DFT results

With r2SCAN+rVV10 shifted to the HSE06 gap, we obtain for BiCl [C2/m] an absorption coefficient at 589 nm from direct transitions of 10 per μm.

Calculations on TcSr2O3N [Cmcm, #63] with r2SCAN shifted to the HSE06 gap yield an absorption coefficient at 589 nm from direct transitions of 16 per μm.

Calculations on Ag4GeO5 [I4, #79] with r2SCAN shifted to the HSE06 gap yield an absorption coefficient at 589 nm from direct transitions of 39 per μm.

With r2SCAN+rVV10 shifted to the HSE06 gap, we obtain for TcTlH2Cl8 [C2/m, #12] an absorption coefficient at 589 nm from direct transitions of 25 per μm.

Calculations on NpO3F2 [C2/m, #12] with r2SCAN shifted to the HSE06 gap with spin–orbit coupling yield an absorption coefficient at 589 nm from direct transitions of 4.0 per μm.

Calculations on FeGeOTe [Pbcm, #57] with r2SCAN+rVV10 shifted to the HSE06 gap yield an absorption coefficient at 589 nm from direct transitions of 63 per μm.

Calculations on Ge4SeS3 [Pm, #6] with r2SCAN+rVV10 shifted to the HSE06 gap yield an absorption coefficient at 589 nm from direct transitions of 27 per μm.

Calculations on C20H18N2O6 [P-1, #2] with r2SCAN+rVV10 shifted to the HSE06 gap yield an absorption coefficient at 589 nm from direct transitions of 7.4 per μm.